Ba3Rh2MoO9 (P63/mmc)
functional: DFT-r2SCAN
hole polaron mass: 5.8 m_e

Ca6GeO8 (Fm-3m), holes in the valence band
functional: HSE06 + SOC
Seebeck coefficient at 300 K (doping 1e+18 per cm³): 768 μV/K
Seebeck coefficient at 300 K (doping 1e+19 per cm³): 570 μV/K
Seebeck coefficient at 300 K (doping 1e+20 per cm³): 372 μV/K
Seebeck coefficient at 300 K (doping 1e+21 per cm³): 182 μV/K

KAuCl2 (R-3m)
functional: r2SCAN+rVV10
field gradient Vzz (Au): -38.4 ×10²¹ V/m²
field gradient's asymmetry (Au): 0.00

BaGa2Se4 (I422)
functional: r2SCAN+rVV10
rms displacement along one axis at 0 K (Ba): 0.043 Å
rms displacement along one axis at 0 K (Ga): 0.045 Å
rms displacement along one axis at 0 K (Se): 0.046 Å

Tl2Hg2PdBr8 (C2/m)
functional: r2SCAN+rVV10
field gradient Vzz (Hg): -48.3 ×10²¹ V/m²
field gradient's asymmetry (Hg): 0.29
quadrupole coupling size (Hg): 452 MHz
highest NQR line (Hg): 229 MHz

Co(0001) on a C(110) (diamond structure) substrate
functional: r2SCAN+rVV10
remark: this method failed its lab check
contact angle: 41 degrees

La3AgO (Cmcm)
functional: r2SCAN+rVV10
resistivity times mean free path along worst axis: 53.2 ×10⁻¹⁶ Ω m²

Ti2Pt2Cu (P4/mbm)
functional: DFT-r2SCAN
field gradient Vzz (Pt): 16.9 ×10²¹ V/m²
field gradient's asymmetry (Pt): 0.07

CuCdAlS3 (Cm)
functional: GW (G₀W₀@r2SCAN)
calculated band gap: 2.05 eV

orthorhombic BaPdS2(010) on cubic Si(111)
functional: r2SCAN+rVV10 with HSE06 band edges
remark: this method missed its lab check
valence offset (film less substrate): -0.38 eV
conduction offset (film less substrate): -0.29 eV

Sr2Bi3 (Pnna), free carriers (electrons)
functional: HSE06 + SOC
highest power factor over relaxation time (600 K): 1.8 ×10¹⁰ W/(m K² s)

zincblende zinc monoxide
functional: GW (G₀W₀@r2SCAN)
calculated band gap: 2.97 eV
observed: band gap = 3.27 eV (zinc blende)